Formula & Space group & Functional & Remark & Energy of mixing ΔE$_{mix}$ (reference states: ScSbSe and ScBiSe, both in space group P4/nmm) [meV per atom] \\
\hline
Sc$_{2}$BiSbSe$_{2}$ & #99 & SCAN & doubtful: it includes the strain energy of another functional's geometry & 3.985 \\